According to HISS, H_i near the SiO2/Si(001) interface in model 2 (0.4 Å into the Si from interface 2, bonded to 2 Si at charge +1, bonded to 1 Si at charge -1) (remark: one site in one model; shallow levels aren't counted; its depth differs with its charge) has a stable charge with the Fermi level at the VBM of Si of 1 e and a stable charge with the Fermi level at the CBM of Si of -1 e.